Computed values

Compound, Symmetry, Case, Functional, Average voltage vs. Li down to 1.5 V [V], Gravimetric Li capacity (1.5 V lower cut-off) [mAh/g], Relative volume change upon reaction with lithium down to 1.5 V [%]
AgF6Pb, P-1, -, r²SCAN, 3.97, 375, 17
BiCd4O(BO3)3, Cm, -, r²SCAN, 2.10, 346, 50
Cu3O6Y, C2/m, "metal: Li, role: cathode", r²SCAN, 2.39, 642, 40